DFT results

We ran r²SCAN+rVV10 shifted to the HSE06 gap on FrK2Po4Ta in No. 121 and found that its refractive index for 589 nm light polarised normal to the c axis is 3.03 and its index of refraction for c-polarized light (589 nm) is 2.96.

We ran r²SCAN+rVV10 shifted to the HSE06 gap on HgPdSe2 in No. 12 and found that its refractive index at 589 nm in a direction 4° from the a axis is 4.23, its RI at 589 nm (along b) is 4.35 and its refractive index approximately perpendicular to (001) at a wavelength of 589 nm is 5.36.